TmAgSe2 (Pnma) was studied in a search for surface states (r²SCAN) (remark: may differ on a face or cut of like energy; 4f levels left out), where its computed energy range of the band gap covered by surface states equals 0.05 eV, its computed extent of occupied surface states into the band gap equals 0.05 eV and its computed in-gap extent of unoccupied surface states below the bulk CBM equals 0.00 eV. Tb₂Ge₂O₇ (P4₁2₁2, #92) was studied in r²SCAN+rVV10 (remark: 4f moments left out), where its net spin moment equals 0.0 Bohr magnetons per atom. Within r²SCAN, the PtMo₂N (101̄1) surface (P6₃/mmc, #194) is found to have a surface energy σ of 2.2 J/m2. Within RPBE, the BiAl₄Sb₃ (010) surface (Pmn2₁, #31) is found to have a DFT-RPBE adsorption energy E_ads of N of 0.89 eV. TiMg₂O₄ (Pnma, #62) was studied in r²SCAN, where its ρ_calc equals 3.41 g/cc, its ΔE vs. competing phases equals 68 meV atom⁻¹ and its cohesive energy equals 5.88 eV atom⁻¹. In experiments on TiMg2O4 (spinel, Fd-3m), the density is 3.53 g/cm³ (X-ray density). Within r²SCAN, Zr3Ti6SbO20 (P1) is found to have a bulk modulus of 170 GPa. GeSi2 (Imma) was studied in r²SCAN, where its formation energy equals 0.0 eV atom⁻¹. Within r²SCAN, the Sc₃C₂ (201̄) surface (C2/m, #12) is found to have a work function of 4.1 eV. LaCaN₃ (I4₁md, #109) was studied in r²SCAN, where its ρ_calc equals 4.87 g/cc, its ΔE vs. competing phases equals 13 meV atom⁻¹ and its cohesive energy equals 5.06 eV atom⁻¹. Within r²SCAN, Cu3In(BO3)2 (R-3) is found to have a net spin moment of 0.0 Bohr magnetons per atom. Within r²SCAN+rVV10, Pa₂GeO₆ (Cc, #9) is found to have a ρ_calc of 7.95 g/cc, a ΔE vs. competing phases of 121 meV atom⁻¹ and a cohesive energy of 7.10 eV atom⁻¹. Within r²SCAN, K2NiF4-type HfSr₂O₄ is found to have a ρ_calc of 6.51 g/cc, a ΔE vs. competing phases of 25 meV atom⁻¹ and a cohesive energy of 6.48 eV atom⁻¹. the GaMgBO₄ (011) surface (Imma, #74) was studied in r²SCAN (remark: may be polar), where its surface energy σ equals 1.4 J/m2. The (114) surface of Ta4Ni2Rh3Ir7 (P-4m2) (no spin) was studied in r²SCAN, where its work function equals 5.2 eV. ThTeSe (Pnma, #62) was studied in r²SCAN+rVV10, where its ρ_calc equals 8.66 g/cc, its ΔE vs. competing phases equals -86 meV atom⁻¹ and its cohesive energy equals 5.67 eV atom⁻¹. the SbI (101) surface (C2/m, #12) was studied in r²SCAN+rVV10, where its surface energy σ equals 0.1 J/m2.